r2SCAN predicts that Ag₂CuSn (space group P2₁/m) has a DOS near EF (about ±0.2 eV) of 0.242 states/eV per atom.

PBE predicts that WMoCuAl5 (space group P4/mmm) (+0.8% biaxial strain in the (001) plane) (remark: doubtful) has a DOS near EF (about ±0.2 eV) of 0.133 states/eV per atom and a mean in-plane stress σ∥ (positive = tensile) of 2.767 GPa.

r2SCAN predicts that GaP (space group P63/mmc) has a DOS near EF (about ±0.2 eV) of 0.319 states/eV per atom.

PBE gives WP (tungsten phosphide) (space group P-6m2) (P = 10 GPa) a DOS near EF (about ±0.2 eV) of 0.367 states/eV per atom and a mean Fermi velocity ⟨vF⟩ of 7.029 10⁵ m/s.